Calculated properties

Compound	Space group	Case	Functional	Elastic constant C44 [GPa]	ν_VRH	Longitudinal acoustic velocity (polycrystalline average) [km/s]	Transverse elastic wave velocity in the polycrystal [km/s]	Elastic Debye temperature θ_D [K]
Ag2O2Sr	P-3m1	lattice fixed to that of Na2SrO2	MACE-MPA-0 (machine-learned potential)	47.90	0.355	4.572	2.169	290.2
Ga3IrZr2	R-3m	-	PET-OMat-S (machine-learned potential)	80.87	0.279	4.959	2.745	353.2